P substituting for Ti in amorphous TiSi, mean over sites by PBEsol on r2SCAN geometries (remark: not checked against measurements; a learned potential made the glass; other atoms move most in some hops; some hops don't start from their lowest state; sites were chosen for an easy hop of the host's atom) -> vacancy exchange barrier with a neighboring Ti vacancy 0.36 eV
Mg substituting for Ti in amorphous Ti<sub>47</sub>N<sub>33</sub>O<sub>20</sub>, mean over sites by PBEsol on r2SCAN geometries (remark: not checked against measurements; a learned potential made the glass; some hops end in hardly any well; sites were chosen for an easy hop of the host's atom) -> vacancy exchange barrier with a neighboring Ti vacancy 0.26 eV
Zn substituting for Ti in amorphous Ti<sub>38</sub>B<sub>25</sub>N<sub>37</sub>, mean over sites by RPBE on r2SCAN geometries (remark: not checked against measurements; a learned potential made the glass; only 2 sites gave a value; sites were chosen for an easy hop of the host's atom) -> vacancy exchange barrier with a neighboring Ti vacancy 0.10 eV, Q − Q<sub>self</sub> for the vacancy hop, with Ti as the self-diffusing atom (barrier difference less binding) -1.06 eV